Within r2SCAN+rVV10, the band of the skeletal bend at CH2 bonded to C and N (mixed with the antisymmetric Hf-N stretch of N bonded to two C and Hf; skeletal bend at N bonded to two C and Hf; one mode per cell) at the reacting site after the step N-H* + Hf(NEtMe)4 → N-Hf(NEtMe)3* + HNEtMe on (NH2 + H)/AlN(10-10) at full coverage (one NH2 atop each surface Al, one H atop each surface N) (computational cell 0.9 nm² in area) (remark: noisy force constants; the product may have lower forms) is found to have a harmonic wavenumber of 416 cm-1 and a harmonic wavenumber with D in place of H of 368 cm-1.
the electron-induced heterolytic cleavage NbO2F → NbO2⁺ + F⁻ in the gas phase was studied in ωB97M-V//ωB97X-D3(BJ) (remark: not checked against measurements), where its thermochemical threshold energy at 0 K equals 10.58 eV.
Within r2SCAN, a substitutional nitrogen impurity (N_O) in amorphous InGaZnO4 prepared by melt quenching at 270 K/ps (on a host O site, original nearest neighbours Ga (1.83 Å), Ga (1.99 Å), In (2.21 Å) and In (2.45 Å)) (remark: a learned potential made the glass; not checked against measurements, and a related check on crystals missed; the RPA puts such levels lower in energy; one site in one model; may include the glass's own relaxation) is found to have a transition level below conduction band (+1/-1) of 0.90 eV.
CH3CHCHCCH on Mo(321) was studied in rev-vdW-DF2 (remark: this method missed its lab check), where its adsorption energy (negative if bound) equals -4.62 eV and its formation energy (against CH4(g) and H2(g)) equals 2.72 eV.